Calculated properties

At the r2SCAN+rVV10 level, the reaction In-O + HF → In-F + H-O of one molecule with one In-O bond in amorphous-phase In$_2$O$_3$ (at one 2.3 Å bond picked as typical, with the attacked In bonded to 7 O, and the leaving O to 4 In at angles of 99°, 107° and 121° to the bond, before the molecule comes) (remark: a learned potential made the glass) shows a q$_{Bader}$(attacked In) of 1.96 e and a Bader charge on the leaving O atom of -1.28 e.